α-quartz germanium(IV) oxide (P3_121, No. 152), Al–Y defect pair (Al_Ge–Y_Ge), charge -1, spin 1/2, about C1 symmetry, nucleus: O with 1 Al at 1.72 Å and 1 Ge at 1.72 Å, 2.63 Å from the atom with the most spin
functional: DD-PBE0 on HSE06 geometries
Fermi contact hyperfine coupling a_iso of ¹⁷O: -0.85 MHz
¹⁷O anisotropic hfi parameter (A∥ − a)/2: -5.65 MHz
e²qQ/h for ¹⁷O: -6.35 MHz
∫(ρ↑ − ρ↓) dV over the atom's Voronoi cell: 0.028 electrons

4H-carborundum, Cl–N defect pair (Cl_C–N_C), 4H polytype, charge -1, spin 1/2, on the hexagonal site of C and the hexagonal site of C, about C1 symmetry, nucleus: C with 4 Si at 1.88 to 1.89 Å, 4.42 Å from the atom with the most spin
functional: PBEsol on HSE06 geometries
isotropic HFCC for ¹³C: 24.6 MHz
axial component b of the carbon-13 hyperfine tensor (A∥ = a + 2b): 1.36 MHz
∫(ρ↑ − ρ↓) dV over the atom's Voronoi cell: 0.016 electrons

HF cleavage of the Si-O bond of Si(OH)3-OSi(CH3)3, a cluster model of a silylated oxide or low-k film, in water, 3 further explicit waters, etchant at 1 mol/L, associative path
functional: ωB97M-V/SMD//B3LYP-D4
remark: this method missed its lab check
relative Gibbs energy of the pre-reactive complex (25 °C, separated reactants as zero): 19.7 kJ mol⁻¹
ΔG‡(TS1) relative to separated reactants (Si–F formation + 2 H transfers, 25 °C): 62.7 kJ mol⁻¹
ΔG of the first intermediate (adduct) vs. separated reactants at 25 °C: 53.4 kJ mol⁻¹
relative Gibbs energy of the adduct INT2 (25 °C, separated reactants as zero): 34.7 kJ mol⁻¹
G_rel of the 3rd TS (Si-O bond-breaking step, T = 25 °C, zero at isolated reactants): 41.0 kJ mol⁻¹
ΔG of the product complex vs. separated reactants (25 °C): 14.8 kJ mol⁻¹

dissociation of adsorbed CH3OH into adsorbed CH3O and H on CO-precovered Mo(110) (7.1 CO per nm²), 1.12 nm² cell
functional: harmonic transition-state theory on RPBE//rev-vdW-DF2
remark: the barrier may be too high, as the path starts above the reactants' lowest state
log10 of the forward rate coefficient in s⁻¹ at 200 °C: 9.5
log10 of the forward rate coefficient in s⁻¹ at 300 °C: 10.2
log10 of the forward rate coefficient in s⁻¹ at 400 °C: 10.7
log10 of the reverse rate constant in s⁻¹ at 300 °C, per site at unit coverages: 2.5

a shorted capacitor of polar (Pca21) Hf0.5Zr0.5O2 (001) between RuAl(110) electrodes, 8 cation planes thick, ordered alloy, CsCl-type RuAl strained to fit the film, abrupt single-domain model, polarization counted from cubic fluorite, with 1/2 O removed and 1/2 F added for each outermost cation at its top interface, polarized away from the top interface
functional: PBEsol on r2SCAN+rVV10 geometries
remark: not checked against measurements; includes any change in the interface's reconstruction
energy change from the stoichiometric interface (relative to O2 and F2 at 0 K, uncorrected): 0.29 eV per O replaced

the reaction Si2H6* → SiH3SiH2* + H* on Si-terminated tetragonal MoSi2(112) precovered with 4.8 Cl per nm², 1.24 nm² cell
functional: harmonic transition-state theory on rev-vdW-DF2
remark: this method missed its lab check on clean surfaces' barriers; the surface itself rearranges; the layer rearranges into a higher form than its reference, and a lower one may exist; any barrier to entering the layer is left out; only an estimate, as no saddle converged
decadic logarithm of the reactive sticking coefficient at 300 °C in the absence of blocking by the layer: -4.7

gas-phase DEA pathway of ZrF4(PH3) with ZrF4⁻ as the ionic fragment and PH3 as the neutral fragment
functional: CCSD(T)//ωB97X-D3(BJ)
remark: not checked against measurements
E_th (thermochemical, 0 K): -0.16 eV

α-cristobalite SiO2(101) at a hydroxyl coverage of 4.9 nm⁻² (one OH per silanol Si), reaction O-H* + Si(OMe)4 + H2O → O-Si(OMe)3* + MeOH + H2O (first ligand exchange), 1.63 nm² cell
functional: r2SCAN+rVV10
remark: this method missed its lab check on barriers; the saddle covers only part of the step
ΔE‡ relative to the adsorbed reactants: 1.16 eV
E_TS relative to the separated reactants: -0.76 eV
activation barrier for the reverse reaction, starting from the adsorbed products: 1.09 eV